{"formula": "orthorhombic HfZrN2", "sg": "Pmmn", "xc": "WC", "remark": "doubtful: it includes the strain energy of another functional's geometry", "formation energy per atom [eV/atom]": -1.90}